Computed values

compound  system  theory  remark  result
a-InGaZnO4 (low density, 5.53 g/cc)  In atom (bonded to 5 O and 1 H; to 5 O without the defect; 2.15 Å from the defect) at an O vacancy holding one H (charge -1; as H on metal; the missing O was bonded to 1 In, 1 Ga and 1 Zn; nearest metals Zn at 1.8 Å, In at 2.4 Å, Ga at 2.8 Å, In at 2.9 Å and Zn at 3.0 Å)  r2SCAN  not checked against measurements; a learned potential made the glass; metals trap two of the electrons, and in HSE06 such forms are almost never as stable as charge +1; includes a lasting rearrangement of the glass; without the cell's charged background, about 0.2 eV higher per unit of positive charge; with the core hole its sign may differ  initial-state ΔBE(In 1s) vs. the In mean in the defect-free film 0.21 eV; initial-state chemical shift of the In 1s XPS binding energy from the same atom's defect-free value 0.15 eV
non-crystalline In–Ga–Zn oxide with [In]:[Ga]:[Zn] = 4:2:3  In atom (bonded to 5 O; 2.78 Å from the defect) at interstitial H (charge +1; as a hydroxyl; nearest metals Ga at 2.5 Å, In at 2.5 Å, In at 2.6 Å, Ga at 2.7 Å and In at 2.8 Å)  r2SCAN  not checked against measurements; a learned potential made the glass; without the cell's charged background, about 0.2 eV higher per unit of positive charge; with the core hole its sign may differ  initial-state ΔBE(In 1s) vs. the In mean in the defect-free film 0.02 eV; initial-state chemical shift of the In 1s XPS binding energy from the same atom's defect-free value 0.11 eV
non-crystalline In–Ga–Zn oxide with [In]:[Ga]:[Zn] = 10:1:1  In atom (bonded to 6 O; 3.09 Å from the defect) at interstitial H (charge -1; as H on metal; nearest metals In at 1.8 Å, In at 2.7 Å, In at 2.7 Å, In at 3.1 Å and In at 3.1 Å)  r2SCAN  not checked against measurements; a learned potential made the glass; usually not the lowest form at this charge; without the cell's charged background, about 0.2 eV higher per unit of positive charge; with the core hole its sign may differ  initial-state ΔBE(In 1s) vs. the In mean in the defect-free film 0.52 eV; initial-state chemical shift of the In 1s XPS binding energy from the same atom's defect-free value -0.01 eV
non-crystalline In–Ga–Zn oxide with [In]:[Ga]:[Zn] = 2:1:1  In atom (bonded to 6 O; 3.69 Å from the defect) at interstitial H (charge -1; as a hydroxyl; nearest metals In at 2.4 Å, In at 2.6 Å, Zn at 2.6 Å, In at 2.6 Å and In at 3.3 Å)  r2SCAN  not checked against measurements; a learned potential made the glass; it may ionize in a larger cell; metals trap two of the electrons, and in HSE06 such forms are almost never as stable as charge +1; without the cell's charged background, about 0.2 eV higher per unit of positive charge; with the core hole its sign may differ  initial-state ΔBE(In 1s) vs. the In mean in the defect-free film 0.55 eV; initial-state chemical shift of the In 1s XPS binding energy from the same atom's defect-free value 0.05 eV
amorphous In-Ga mixed oxide with a molar In-to-Ga ratio of 1:1  In atom (bonded to 6 O; 2.84 Å from the defect) at an O vacancy holding two H (charge 0; as two H on metals; the missing O was bonded to 1 In and 2 Ga; nearest metals Ga at 1.8 Å, In at 2.1 Å, Ga at 2.9 Å, Ga at 3.0 Å and Ga at 3.3 Å)  r2SCAN  not checked against measurements; a learned potential made the glass; includes a lasting rearrangement of the glass; with the core hole its sign may differ  initial-state ΔBE(In 1s) vs. the In mean in the defect-free film -0.02 eV; initial-state chemical shift of the In 1s XPS binding energy from the same atom's defect-free value 0.07 eV
non-crystalline In–Ga–Zn oxide with [In]:[Ga]:[Zn] = 2:1:2  In atom (bonded to 4 O; to 5 O without the defect; 3.97 Å from the defect) at an O vacancy holding one H (charge +1; as H on metal; the missing O was bonded to 1 In, 1 Ga and 2 Zn; nearest metals Zn at 2.0 Å, Zn at 2.0 Å, Ga at 2.2 Å, In at 2.9 Å and Zn at 3.1 Å)  r2SCAN  not checked against measurements; a learned potential made the glass; includes a lasting rearrangement of the glass; without the cell's charged background, about 0.2 eV higher per unit of positive charge; with the core hole its sign may differ  initial-state ΔBE(In 1s) vs. the In mean in the defect-free film 0.76 eV; initial-state chemical shift of the In 1s XPS binding energy from the same atom's defect-free value 0.56 eV
non-crystalline In–Ga–Zn oxide with [In]:[Ga]:[Zn] = 3:2:1  In atom (neighbours O at 2.01, 2.05, 2.10, 2.15, 2.40 and 2.63 Å; nearest metal Ga at 2.94 Å; 3.39 Å from the defect) at interstitial H (charge +1; as a hydroxyl; nearest metals Zn at 2.4 Å, Ga at 2.5 Å, In at 2.6 Å, In at 2.9 Å and Ga at 3.0 Å)  r2SCAN  not checked against measurements; a learned potential made the glass; without the cell's charged background, about 0.2 eV higher per unit of positive charge; with the core hole its sign may differ  initial-state ΔBE(In 1s) vs. the In mean in the defect-free film 0.06 eV; initial-state chemical shift of the In 1s XPS binding energy from the same atom's defect-free value 0.39 eV
non-crystalline In–Ga–Zn oxide with [In]:[Ga]:[Zn] = 1:1:2  In atom (bonded to 4 O; to 5 O without the defect; 2.91 Å from the defect) at an O vacancy (charge 0; the missing O was bonded to 3 In and 1 Zn; nearest metals In at 1.8 Å, Zn at 1.8 Å, In at 2.2 Å, In at 2.9 Å and Zn at 3.7 Å)  r2SCAN  not checked against measurements; a learned potential made the glass; with the core hole its sign may differ  initial-state ΔBE(In 1s) vs. the In mean in the defect-free film 0.85 eV; initial-state chemical shift of the In 1s XPS binding energy from the same atom's defect-free value 0.45 eV
non-crystalline In–Ga–Zn oxide with [In]:[Ga]:[Zn] = 3:1:1  In atom (bonded to 6 O; 3.27 Å from the defect) at interstitial H (charge -1; as a hydroxyl; nearest metals In at 2.7 Å, In at 2.7 Å, In at 3.0 Å, In at 3.3 Å and In at 3.5 Å)  r2SCAN  not checked against measurements; a learned potential made the glass; it may ionize in a larger cell; metals trap two of the electrons, and in HSE06 such forms are almost never as stable as charge +1; without the cell's charged background, about 0.2 eV higher per unit of positive charge; with the core hole its sign may differ  initial-state ΔBE(In 1s) vs. the In mean in the defect-free film -0.02 eV; initial-state chemical shift of the In 1s XPS binding energy from the same atom's defect-free value -0.10 eV
amorphous In-Zn mixed oxide with a molar In-to-Zn ratio of 1:5  In atom (bonded to 5 O; 3.64 Å from the defect) at an O vacancy holding one H (charge +1; as H on metal; the missing O was bonded to 4 Zn; nearest metals Zn at 1.9 Å, Zn at 2.0 Å, Zn at 2.0 Å, Zn at 2.8 Å and Zn at 3.1 Å)  r2SCAN  not checked against measurements; a learned potential made the glass; without the cell's charged background, about 0.2 eV higher per unit of positive charge; with the core hole its sign may differ  initial-state ΔBE(In 1s) vs. the In mean in the defect-free film 0.17 eV; initial-state chemical shift of the In 1s XPS binding energy from the same atom's defect-free value -0.10 eV
non-crystalline In–Ga–Zn oxide with [In]:[Ga]:[Zn] = 2:1:3  In atom (neighbours O at 2.09, 2.13, 2.19, 2.22, 2.33 and 2.36 Å; nearest metal Ga at 3.24 Å), defect-free, melt-quenched sample 1  r2SCAN  not checked against measurements; a learned potential made the glass  initial-state ΔBE(In 1s) vs. the In mean in the defect-free film 0.10 eV
non-crystalline In–Ga–Zn oxide with [In]:[Ga]:[Zn] = 5:1:3  In atom (with a share of the trapped electrons; neighbours O at 2.20, 2.22, 2.23 and 2.25 Å; nearest metal In at 2.91 Å; 1.82 Å from the defect) at an O vacancy holding one H (charge -1; as H on metal; the missing O was bonded to 2 In, 1 Ga and 1 Zn; nearest metals In at 1.8 Å, In at 1.9 Å, In at 2.7 Å, In at 3.3 Å and Ga at 3.6 Å)  r2SCAN  not checked against measurements; a learned potential made the glass; it may ionize in a larger cell; metals trap two of the electrons, and in HSE06 such forms are almost never as stable as charge +1; without the cell's charged background, about 0.2 eV higher per unit of positive charge; with the core hole its sign may differ  initial-state ΔBE(In 1s) vs. the In mean in the defect-free film 0.34 eV; initial-state chemical shift of the In 1s XPS binding energy from the same atom's defect-free value 0.29 eV
amorphous In-Ga oxide (In:Ga = 2:1)  In atom (bonded to 6 O; 3.06 Å from the defect) at interstitial H (charge -1; as H on metal; nearest metals In at 1.9 Å, Ga at 2.4 Å, In at 2.6 Å, Ga at 2.9 Å and In at 3.0 Å)  r2SCAN  not checked against measurements; a learned potential made the glass; usually not the lowest form at this charge; without the cell's charged background, about 0.2 eV higher per unit of positive charge; with the core hole its sign may differ  initial-state ΔBE(In 1s) vs. the In mean in the defect-free film 0.55 eV; initial-state chemical shift of the In 1s XPS binding energy from the same atom's defect-free value 0.17 eV
amorphous In-Ga-Zn oxide (In:Ga:Zn = 1:3:6)  In atom (bonded to 6 O; 2.55 Å from the defect) at an O vacancy holding one H (charge -1; as H on metal; the missing O was bonded to 2 In, 1 Ga and 1 Zn; nearest metals In at 2.0 Å, Zn at 2.0 Å, Ga at 2.5 Å, In at 2.6 Å and Zn at 3.1 Å)  r2SCAN  not checked against measurements; a learned potential made the glass; the structure isn't a minimum in HSE06; metals trap two of the electrons, and in HSE06 such forms are almost never as stable as charge +1; includes a lasting rearrangement of the glass; without the cell's charged background, about 0.2 eV higher per unit of positive charge; with the core hole its sign may differ  initial-state ΔBE(In 1s) vs. the In mean in the defect-free film 0.05 eV; initial-state chemical shift of the In 1s XPS binding energy from the same atom's defect-free value 0.37 eV
non-crystalline In2O3  In atom (bonded to 6 O; 3.40 Å from the defect) at interstitial H (charge -1; as H on metal; nearest metals In at 1.8 Å, In at 2.0 Å, In at 2.2 Å, In at 3.0 Å and In at 3.4 Å)  r2SCAN  not checked against measurements; a learned potential made the glass; usually not the lowest form at this charge; includes a lasting rearrangement of the glass; without the cell's charged background, about 0.2 eV higher per unit of positive charge; with the core hole its sign may differ  initial-state ΔBE(In 1s) vs. the In mean in the defect-free film -0.26 eV; initial-state chemical shift of the In 1s XPS binding energy from the same atom's defect-free value -0.09 eV
non-crystalline In–Ga–Zn oxide with [In]:[Ga]:[Zn] = 3:1:2  In atom (bonded to 5 O; 3.93 Å from the defect) at an O vacancy (charge +2; the missing O was bonded to 2 In, 1 Ga and 1 Zn; nearest metals In at 2.1 Å, In at 2.3 Å, Ga at 2.4 Å, Zn at 2.9 Å and Ga at 3.3 Å)  r2SCAN  not checked against measurements; a learned potential made the glass; includes a lasting rearrangement of the glass; without the cell's charged background, about 0.2 eV higher per unit of positive charge; with the core hole its sign may differ  initial-state ΔBE(In 1s) vs. the In mean in the defect-free film -0.16 eV; initial-state chemical shift of the In 1s XPS binding energy from the same atom's defect-free value -0.07 eV